Compound	System	Theory	Remark	Result
CH2OH* → CH2* + OH* on Rh(100)	-	harmonic transition-state theory on optB88-vdW//rev-vdW-DF2	the same calculation in rev-vdW-DF2 missed its lab check on barriers	base-10 logarithm of the forward reaction rate constant in s⁻¹ at 200 °C 7.0; base-10 logarithm of the forward reaction rate constant in s⁻¹ at 300 °C 8.0; base-10 logarithm of the forward reaction rate constant in s⁻¹ at 400 °C 8.7; log₁₀(k_−1/s⁻¹), reverse step, per site with θ = 1 for each reacting adsorbate, T = 300 °C 2.8
the reaction MoCp(CO)2(NO)* → Mo(CO)2(NO)* + (Cp)* on Mo(321) precovered with 6.6 CO per nm²	1.67 nm² cell	harmonic transition-state theory on optB88-vdW//rev-vdW-DF2	the same calculation in rev-vdW-DF2 missed its lab check on clean surfaces' barriers; the layer rearranges into a higher form than its reference, and a lower one may exist; only an estimate, as no saddle converged; may be too fast, as any rise to the separated fragments isn't counted	base-10 logarithm of the forward reaction rate constant in s⁻¹ at 200 °C -24.0; base-10 logarithm of the forward reaction rate constant in s⁻¹ at 300 °C -17.4; base-10 logarithm of the forward reaction rate constant in s⁻¹ at 400 °C -12.7; log10 of the unblocked reaction probability per gas-surface encounter at 300 °C (no blocking by the layer) 0.0